Calculated properties

| Compound | Space group | Case | Theory | Formation energy [eV per atom] | observed |
|---|---|---|---|---|---|
| AlGaP$_{2}$ | R3m | R3m-type order, 12% pairs of dissimilar atoms | MACE-MPA-0 (machine-learned potential) | -0.53 | - |
| cubic strontium zirconium oxide | Pm-3m | - | PBEsol | -3.34 | SrZrO3 (Pnma): formation enthalpy = -1767.3 kJ/mol (298 K) |